Computed values

at 0 K, r2SCAN+rVV10 gives AgWO3(OH)·H2O (P21) a largest clamped Pockels coefficient r of 15.89 pm/V, a clamped n³r in the best direction of 138.5 pm/V and a largest clamped n³r over the permittivity along the field of 11.73 pm/V.
r2SCAN meta-GGA predicts that RbSrBeF5 (P3m1) has a net magnetic moment of 0.00 μB/atom.
HSE06 hybrid DFT gives KGeBrF2 (P21/m) a calculated least direct gap of 4.64 eV.
Boltzmann transport with scattering in proportion to the density of states (r2SCAN's bands fitted to HSE06's, without spin-orbit coupling) gives β-BiI (C2/m) (temperature: 600, bands: hse06, doping: 20) a Seebeck coefficient with 10²⁰ electrons per cm³ at 600 K, with scattering in proportion to the density of states of -47 μV/K and a Seebeck coefficient with 10²⁰ holes per cm³ at 600 K, with scattering in proportion to the density of states of 150 μV/K.
HSE06 hybrid DFT gives MnCd2P2 (C2/m) a calculated band gap of 0.44 eV.
PBEsol with the coupling to phonons gives D019 MoRh3 (P63/mmc) a Sommerfeld coefficient γ of 11.32 mJ/(mol K²).
anisotropic Eliashberg theory in PBEsol predicts that LiHg2 (P6/mmm) has a superconducting temperature by anisotropic Eliashberg theory of 2.9 K.
HSE06+D3 predicts that Na2Sn2S3 (C2/m) has a calculated band gap of 1.48 eV.
r2SCAN meta-GGA gives ThZrF8 (P-42m) a formation energy of -4.22 eV/atom.
r2SCAN meta-GGA gives Nb3As2Se5 (P42/mnm) a volume of 19.2 Å³/atom.
r2SCAN meta-GGA predicts that Zr5GeSb3 (P63/mcm) has a net magnetic moment of 0.00 μB/atom.
r2SCAN meta-GGA gives dimagnesium titanate (Pnma) a calculated least direct gap of 4.97 eV.
r2SCAN meta-GGA predicts that Mg2OsSi (P63/mmc) has a net magnetic moment of 0.00 μB/atom.
r2SCAN meta-GGA predicts that PbVO4 (P-3) has a formation energy of -1.92 eV/atom.
r2SCAN meta-GGA gives sodium bromite (P21/c) a volume of 16.9 Å³/atom.
r2SCAN meta-GGA predicts that ZnMo3S4 (P1) has a net magnetic moment of 0.00 μB/atom.
r2SCAN+rVV10 predicts that K2Mg2O3 (P21/c) has a volume of 14.8 Å³/atom.
r2SCAN meta-GGA gives KSrPdH4 (I4mm) a density of 3.81 g/cm³, a cohesive energy of 2.66 eV/atom and a states at Fermi level of 0.282 per eV per atom.
r2SCAN meta-GGA predicts that HoLu3 (Pm-3m) has a volume of 29.8 Å³/atom.
r2SCAN meta-GGA predicts that Y2Mg2Ru (I4/mmm) has a net magnetic moment of 0.00 μB/atom.
r2SCAN+rVV10 gives KHoS2 (P63/mmc) (remark: 4f levels left out) a calculated least direct gap of 3.39 eV.
r2SCAN meta-GGA predicts that AlSb (F-43m) (no spin) has a density of 4.19 g/cm³ and a cohesive energy of 3.33 eV/atom. As measured, AlSb (F-43m) has a density of 4.26 g/cm³ (300 K) and a cohesive energy of 652 kJ/mol (heats of formation).
r2SCAN+D4 gives LuSBr (Pbcn) a density of 4.94 g/cm³. Experimentally, LuSBr (FeOCl type, Pmmn) has a density of 5.67 g/cm³ (X-ray density).
HSE06 hybrid DFT gives Cu2ZnGeO4 (C222) a formation energy of -1.18 eV/atom.